RbLaTl2I6 (R3); r2SCAN; formation enthalpy -1.49 eV/atom
ordered In0.2Sc0.2Al0.6N (R3m), -2.4% axial strain in the [0001] direction; PBEsol; lowest ω_opt(Γ) (< 0 if imaginary) 66.43 cm⁻¹; direction-averaged optical dielectric constant 5.743; zero-frequency electronic refractive index (directional average) 2.397; signed birefringence (n_ε − n_ω) -0.051
Ca2SnO4 (Pbam), +3% biaxial strain in the (001) plane; AM05 (remark: without LO-TO splitting); highest optical phonon frequency at Γ 562 cm⁻¹
NiSi2 (Fm-3m), +1.5% isotropic strain within the (110) plane; GFN1-xTB (tight binding); lowest ω_opt(Γ) (< 0 if imaginary) 163.8 cm⁻¹
La3CuAl3Ge2 (P-62m); PBEsol; lowest ω_opt(Γ) (< 0 if imaginary) 71.00 cm⁻¹; phonon-limited basal-plane resistivity at 300 K 80.63 micro-ohm cm; phonon-limited resistivity along the c axis at 300 K 118.7 micro-ohm cm; electron-phonon coupling constant λ 0.665; electron mean free path (EMFP) at 300 K 3.046 nm
AlCuPtIr (F-43m); PBEsol; atomic volume 13.3 Å^3/atom
ordered Zr0.25Ti0.75TaSi (Amm2); PBEsol (remark: doubtful: it relaxed to a cell whose proportions differ from the given one's by over 8%); atomic volume 16.6 Å^3/atom
SnZrO4 (Cmmm), 4 GPa; rigid-ion Morse (force field) (remark: without LO-TO splitting); highest optical phonon frequency at Γ 921 cm⁻¹
Cu2ZrSc (P4mm); r²SCAN+SOC; formation enthalpy -0.12 eV/atom
NiTiTa2 (P4mm); PBEsol (remark: without LO-TO splitting); highest optical phonon frequency at Γ 248 cm⁻¹
TaFeO4 (F222); SOGGA11-X; net magnetization 0.00 μB/atom
BiLuO4 (P2/c); PBEsol; shear modulus (VRH average) 27.66 GPa; VRH Young's modulus 77.93 GPa; VRH Poisson's ratio 0.409; longitudinal wave velocity of the polycrystalline aggregate 4.257 km/s; polycrystalline shear wave velocity 1.671 km/s